Simulation summary

Formula	Space group	Case	Functional	Adsorption energy of CO by HSE06+D4 [eV]
Cd2As3Cl	C2/c, monoclinic	(110)-oriented surface	the study of adsorption in HSE06+D4 (starting from r2SCAN+rVV10's structures)	-0.36
Li3HoCl6	P321	(10-10) surface	the study of adsorption in HSE06+D4 (starting from r2SCAN+rVV10's structures)	-0.59